First-principles data

crystal, symmetry, case, theory, remark, result
amorphous InZnO_x (In/Zn = 1/2), -, "Zn atom (bonded to 4 O; 3.03 Å from the defect) at an O vacancy (charge +2; the missing O was bonded to 4 In; nearest metals In at 2.4 Å, In at 2.4 Å, In at 2.5 Å, In at 2.7 Å and Zn at 3.0 Å)", LAK on r2SCAN geometries, such values missed their lab check; a learned potential made the glass; the structure isn't a minimum in HSE06, ⁶⁷Zn NMR quadrupolar coupling parameter C_Q -28.4 MHz
an adatom of Bi on free-standing monolayer 2H-MoS2, -, -, r2SCAN+rVV10, -, most stable charge state for E_F at midgap 0.00 e
"splitting of a free, rearranged RhH₂Cl⁺ ion into neutral RhHCl and a singly charged hydrogen cation", -, -, ωB97M-V//ωB97X-D3(BJ), not checked against measurements; a ground state's spin is unsure, dissociation energy (T = 0 K) 6.91 eV
rutile TiO₂, -, "(111) epi layer, fully strained to IrO₂, sp. gr. Cm, ideal rutile cell setting, a ≤ b", PBEsol, not checked against measurements; its symmetry isn't settled, a-axis lattice constant 4.556 Å; lattice constant b 4.556 Å; unit-cell dimension c 2.975 Å; V/f.u. 30.84 Å³; maximum angular distortion of the unit cell from 90° 2.1 °
ruthenium, #194, "triangle-shaped ruthenium nanoisland containing 15 atoms on the (0001) terrace, no reconstruction, monatomic height, on regular lattice sites, (6×6) surface cell, bounded by B-type steps with triangular microfacets", PBEsol, -, energy lowering due to structural relaxation 2.24 eV; mean intra-island bond length 2.608 Å; average height above the clean terrace 2.03 Å
amorphous In-Ga-Zn oxide (In:Ga:Zn = 3:1:1), -, "O atom (bonded to 2 In, 1 Ga and 1 Zn; 2.64 Å from the defect) at an O vacancy holding one H (charge +1; as H on metal; the missing O was bonded to 3 In and 1 Ga; nearest metals Ga at 1.7 Å, In at 2.3 Å, In at 2.6 Å, In at 2.7 Å and In at 3.3 Å)", r2SCAN, "not checked against measurements; a learned potential made the glass; without the cell's charged background, about 0.2 eV higher per unit of positive charge; with the core hole its sign may differ", initial-state O 1s binding energy relative to the average for oxygen in the defect-free film 0.19 eV; change in the atom's initial-state O 1s binding energy on introducing the defect 0.01 eV
gas-phase ligand exchange Ru(CH3)Cp(CO)2 + AlH3 → RuHCp(CO)2 + AlH2(CH3), -, -, PW6B95-D3(BJ)//ωB97X-D3(BJ), not checked against measurements, H(products) − H(reactants) at 298 K -71.5 kJ mol⁻¹
antipolar orthorhombic (Pbca) HfO₂ doped with 6.25 cat.% Si, -, "coherent with the (111) plane of the polar phase at +2% biaxial strain, in its own most stable orientation, one SQS supercell (Hf₃₀Si₂O₆₄)", HSE06 on r2SCAN+rVV10 geometries, not checked against measurements; the polar phase is strongly distorted, "energy difference from the polar Pca2_1 film, E − E_film(Pca2_1) 47.0 meV per formula unit"